When Ir1 O12 Yb6 (R-3, rhombohedral) is calculated with r2SCAN, the 2p orbital population per O atom (occupied states) is 4.9 and the VBM-referenced center of mass of the occupied O 2p partial DOS is -2.82 eV.